DFT results

Compound & Symmetry & Theory & Worst-axis ρ$_{0λ}$ [×10⁻¹⁶ Ω m²] \\
\hline
Y$_{2}$Cu$_{2}$Ag & P4/mbm & r2SCAN & 15.1 \\